Formula, Space group, System, Method, Linear thermal expansivity α averaged over 300–1600 K in molecular dynamics with a DFT-corrected ML force field [ppm/°C]
Sc2NbAlC2, P63/mmc, temperature: 1600, "PET-MAD corrected by r²SCAN, by classical dynamics", 10.9